Calculated properties

formula & symmetry & system & method & result \\
\hline
Co2TiSi2 & I4/mmm & - & r²SCAN & near-Fermi-level density of states (DOS, window half-width ≈ 0.2 eV) 0.485 states/eV per atom \\
Ni$_{3}$Sn & I4/mmm & - & HISS & near-Fermi-level density of states (DOS, window half-width ≈ 0.2 eV) 0.318 states/eV per atom; mean magnitude of the group velocity on the Fermi surface 7.948 10⁵ m/s \\
Zn2GeSiSb4 & I-42m & - & HSE06 & near-Fermi-level density of states (DOS, window half-width ≈ 0.2 eV) 0.030 states/eV per atom \\
TiCr3Al2 & P4/mmm & - & PBEsol+SOC & near-Fermi-level density of states (DOS, window half-width ≈ 0.2 eV) 0.989 states/eV per atom; highest spin moment of any atom 2.439 Bohr magnetons; magnitude of the largest atomic orbital magnetic moment 0.009 Bohr magnetons \\
TaTiSb & P4/nmm & on the lattice of HfTiSb & PBEsol & near-Fermi-level density of states (DOS, window half-width ≈ 0.2 eV) 0.756 states/eV per atom; isotropically averaged Drude plasma energy 4.096 eV; Drude plasma frequency for light polarized in the basal plane 4.662 eV; ħω_p,c 2.619 eV; bulk resistivity × MFP, directional mean 12.35 10⁻¹⁶ Ω m²; bulk resistivity × MFP, basal plane 9.632 10⁻¹⁶ Ω m² \\
Sn$_{7}$Si & R3m & under biaxial strain of -0.75% in the (11$\bar{2}$0) plane & r²SCAN & near-Fermi-level density of states (DOS, window half-width ≈ 0.2 eV) 0.042 states/eV per atom; E$_{strain}$ 1.166 meV/atom; average in-plane stress (tensile positive) -0.754 GPa \\
PtAuAg$_{2}$ & R3m & - & PBEsol & near-Fermi-level density of states (DOS, window half-width ≈ 0.2 eV) 0.345 states/eV per atom; mean magnitude of the group velocity on the Fermi surface 9.358 10⁵ m/s \\
Sc$_{4}$RuIr$_{3}$ & I4/mmm & - & HLE17 & near-Fermi-level density of states (DOS, window half-width ≈ 0.2 eV) 0.347 states/eV per atom \\
Ca$_{2}$RhCuGa & Imm2 & - & PBEsol & near-Fermi-level density of states (DOS, window half-width ≈ 0.2 eV) 0.508 states/eV per atom \\
AgCoP & F$\bar{4}$3m & - & HSE12s & near-Fermi-level density of states (DOS, window half-width ≈ 0.2 eV) 0.385 states/eV per atom; spin polarization P close to the Fermi level -9.25 %; highest spin moment of any atom 2.107 Bohr magnetons \\
YPdAu$_{4}$ & R3m & - & HSEsol & near-Fermi-level density of states (DOS, window half-width ≈ 0.2 eV) 0.424 states/eV per atom \\
CoGeN2 & P63/mmc & - & WC & near-Fermi-level density of states (DOS, window half-width ≈ 0.2 eV) 0.796 states/eV per atom \\